Ca2CuFeO3S, (100) surface slab, ~8 Å thick, outermost Fe replaced by Al
functional: r²SCAN
largest atomic spin magnetic moment: 3.864 μB

Cd2SnSe3S (#8)
functional: PET-MAD-S 1.6 (machine-learned potential)
V/N: 29.1 Å³/atom

Mg4RhCu (I422)
functional: r²SCAN
DOS within ~0.2 eV of EF: 0.221 states/eV per atom

YCu2Al3 (P6/mmm)
functional: SG4
DOS within ~0.4 eV of EF: 0.284 states/eV per atom